Computed values

r²SCAN on r²SCAN+rVV10 geometries predicts that a free-standing (101)-oriented film of polar orthorhombic HfO<sub>2</sub> (Pmn21, 6 cation layers thick) (indexed on a 3.4 × 5.1 × 3.8 Å cell, 1×2 cell, with 1 × (O²⁻ added on the positive face and O²⁻ taken off on the negative face) per 52 Å² cell) (remark: not checked against measurements; it may have no barrier to the lower form; only metastable) has a vacuum level offset ΔE<sub>vac</sub> (positive polar face minus negative polar face) of 0.54 eV. r²SCAN+rVV10 gives a free-standing (001) film of 12 cation layers cut from polar orthorhombic (Pca21) Hf0.5Zr0.5O2 (polar axis c, Hf and Zr in alternate planes, with 2 H2O taken up on each face and 1 × (H⁺ taken off on the positive face and H⁺ added on the negative face) per 26 Å² cell) (remark: not checked against measurements; sensitive to the arrangement of H) a vacuum level offset ΔE<sub>vac</sub> (positive polar face minus negative polar face) of 0.98 eV. HSE06 on r²SCAN+rVV10 geometries predicts that a free-standing (001) slab of polar orthorhombic (Pca21) ZrO<sub>2</sub> with 6 cation layers (c as polar axis, positive polar surface functionalized with OH⁻ and negative one with H⁺, areal density 1 per 27 Å² each) (remark: not checked against measurements; sensitive to the arrangement of H) has a vacuum level offset ΔE<sub>vac</sub> (positive polar face minus negative polar face) of 0.02 eV.